Formula, Space group, System, Method, Remark, Result, observed
tetragonal Nb5Ge3, -, "neutral V_{Ge} center, 8h site at (0.37, 0.87, 0), Ge-rich conditions", DFT-r2SCAN, -, defect formation enthalpy ΔHf 2.31 eV, -
Ca2W3O8, Cm, "(22-3) surface, ending in WO2 (out of Ca2W3O8) over Ca2W2O6 (out of Ca2W3O8) and Ca2W3O8, from the bulk band edges", DFT-HSE06, -, VBM depth below vacuum 4.66 eV, -
α-quartz SiO2, P3221, vacancy of O next to a vacancy of Si, DFT-r2SCAN, -, metastable (0/1+) donor level above the valence band 0.42 eV, -
rhombohedral ScBiO3, R3c, "V_{Sc} center, at the chemical potential limit most favorable to the defect", r2SCAN with HSE06 band edges, -, defect formation energy at the valence band maximum (q = +1) 3.12 eV; defect formation energy at the valence band maximum (q = -3) 7.43 eV, -
orthorhombic ZnSr2O3, Pnma, "V_{O} center, multiplicity 4, Wyckoff letter c, fractional position 0.17, 0.25, 0.77", r2SCAN with HSE06 band edges, further charges may be stable, (1+/2+) double donor level above the valence band 2.56 eV; (1+/2+) double donor level below the conduction band 1.74 eV; (0/1+) donor level above the valence band 3.00 eV; (0/1+) donor level below the conduction band 1.29 eV, -
orthorhombic ordered Sn0.5Ge0.5O2, Cmmm, Al_{Ge} center, r2SCAN with HSE06 band edges, further charges may be stable, luminescence band width at 300 K for capture of an electron by the defect with charge 0 0.67 eV, -
Hf3Co2Si3, Cmcm, "neutral Co vacancy, Co-rich", DFT-r2SCAN, -, defect formation energy (no ionic relaxation) 1.92 eV; net moment change -1.2 μB, -
rock-salt CsH, Fm-3m, "(110) facet, terminated by a half layer of CsH, with CsH beneath, from the bulk band edges", DFT-HSE06, -, CBM depth below vacuum 0.60 eV, -
monoclinic ScVO8Se2, P2_1/c, "(001) facet, O2Se-terminated, with O beneath, from the bulk band edges", DFT-r2SCAN, -, CBM depth below vacuum 4.42 eV, -
SrSn3Se4, Cmmm, "(110) surface, ending in half a plane of Sn over 2 Se", r2SCAN+rVV10, -, E_surf 0.34 J/m2, -
triclinic V4Bi6CaO20, P-1, "N_{O} center, 2i, frac. coords. 0.06 0.81 0.42, growth conditions minimizing the defect's E_form", r2SCAN with HSE06 band edges, -, defect formation energy with EF halfway between the VBM and CBM 2.73 eV, -
tetragonal Cu2ScYAs4, P4mm, "(102) facet, terminated by a half layer of As, with Cu beneath", DFT-r2SCAN, -, electron work function 4.23 eV, -
monoclinic Ti3Ca2O8, C2/m, "(100) facet, Ca-terminated, with 4 O beneath, from the bulk band edges", DFT-r2SCAN, -, CBM depth below vacuum 0.57 eV, -
Ge, -, S_{Ge}-C_{Ge} associate, DFT-HSE06, -, "binding energy of the complex (p-type limit, EF = Ev, > 0 is attractive) 0.28 eV; binding energy of the complex (EF = Ev + Eg/2, > 0 is attractive) 0.68 eV; binding energy of the complex (n-type limit, EF = Ec, > 0 is attractive) 0.76 eV; binding energy of the complex (neutral defects, > 0 is attractive) 0.76 eV", -
SiC, -, "Ga migration by the vacancy mechanism, 4H, on Si's site, paired with a vacancy of Si, charge -1, unpaired electrons: 2", RPA+ on HSE06's orbitals, The program warned of gap_may_close and lost_moment; this method missed its lab check, hopping barrier within the (0 0 1) plane 5.50 eV, -
NbS3, P21/c, "F on S's site, site 4e at 0.13 0.07 0.92", r2SCAN+rVV10 with HSE06 band edges, further charges may be stable, zero-phonon line (ZPL) for hole capture at q = -1 0.79 eV; Franck-Condon shift dFC for capture of a hole by a center of charge -1 0.25 eV; mean phonon energy Eph for capture of a hole by the -1 charge state 30 meV; lower-bound Huang-Rhys factor for capture of a hole by the defect with charge -1 8.2; classical hole capture barrier (q = -1) 0.30 eV; vertical emission energy for radiative hole capture by the -1 state 0.54 eV, -
orthorhombic MoO3, Pna2_1, -, DFT-r2SCAN, -, distance to the convex hull 0.0 meV per atom; cohesive energy Ec 5.61 eV per atom; D_calc 4.41 g/cc, "MoO3 (rhombic, Pnma): cohesive energy 5.5367 eV per atom (0 K), density 4.7 g/cm³"
cubic Al16Pt7Ti6, Fm-3m, "(100) facet, terminated by a half layer of Pt, with Ti beneath", DFT-r2SCAN, -, E_surf 1.92 J/m2, -
Ba2SrWO6, R-3, W on Sr's site, r2SCAN with HSE06 band edges, further charges may be stable, (4+/5+) transition level above the valence band 0.95 eV; (4+/5+) transition level below the conduction band 3.48 eV, -
trigonal ordered Ba0.5Ca0.5AuIn, P-3m1, "(10-10) facet, terminated by a half layer of BaCa, with AuIn beneath", DFT-r2SCAN, -, averaged surface energy E_surf 0.87 J/m2; mean direction-averaged surface stress (tensile positive) 0.3 N/m, -
trigonal ordered Mg0.5Zn0.5Se0.5S0.5, P3m1, Tm_{Zn} center, r2SCAN with HSE06 band edges, 4f levels left out, (0/1+) donor level above the valence band 2.81 eV; (0/1+) donor level below the conduction band 0.04 eV, -
monoclinic ordered Hf0.5Zr0.5O2, Pc, "Y_{Zr}-Ta_{Hf} associate, alloy with ordered site occupancy", DFT-HSE06, some electrons of Ta_Hf–Y_Zr(-3) may be the host's own, "binding energy of the complex (Ta_{Hf}[2-] + Y_{Zr}[1-] -> (Ta_{Hf}–Y_{Zr})[3-], > 0 is attractive) -0.04 eV", -
tetragonal SnCdAg2S4, I-42m, V_{Cd} center, DFT-HSE06, further charges may be stable, (2-/0) transition level above the valence band 0.62 eV; (2-/0) transition level below the conduction band 0.69 eV, -
cubic K4GeSe4, P-43n, "Al_{Ge} center, 6c site (0.25, 0.5, 0), most favorable growth conditions for this defect", r2SCAN+rVV10 with HSE06 band edges, -, defect formation energy with EF halfway between the VBM and CBM 0.07 eV, -